Simulation summary

When the ligand transfer O* + CF4 → O-CF3* + F*, which hands F to a top Sn atom (originally bonded to 5 O) on clean rutile SnO2(110) surface (in-plane supercell area: 1.29 nm2) is calculated with r2SCAN+rVV10 (remark: sensitive to the slab's thickness), the length of the newly formed F-Sn bond in the product is 1.92 Å and the length of the newly formed C-O bond in the product is 1.34 Å.